DFT results

| Crystal | Symmetry | System | Theory | Cell volume per atom [Å^3/atom] |
|---|---|---|---|---|
| AlSi$_{2}$Bi | C2/m | no spin | r²SCAN+rVV10 | 22.8 |